| Crystal | Space group | System | Functional | Remark | Valence band maximum below the vacuum level [eV] |
|---|---|---|---|---|---|
| RbKH2 | R-3m | (11-20) surface, 6.2 Å film | DFT-PBE | - | 3.27 |
| Bi3SbTe6 | Pm | freestanding sheet, 2-layer slab | revPBE+D3 | - | 4.59 |
| HfZrN2I2 | R3m | freestanding sheet, 2-layer slab | HSEsol | doubtful | 5.51 |
| Si2GeSn | P3m1 | (11-20) face, 4.1 Å thick hydrogen-passivated film | DFT (LDA) | - | 5.56 |
| indium monotelluride | P-6m2 | freestanding sheet, 3-layer slab | HSE06+D3(BJ) | - | 5.12 |
| In6TeSSe4 | Cm | freestanding sheet, layer number N = 1 | r2SCAN+D4 | doubtful | 6.04 |
| Sc2AlN3 | - | (10-10)-oriented film, thickness ≈ 8 Å, indexed as {211} in the underlying cubic cell | r2SCAN+rVV10 | - | 4.05 |
| InAlO3 | C2/m | (100) face, thickness t = 12.6 Å | DFT-PBEsol | - | 6.70 |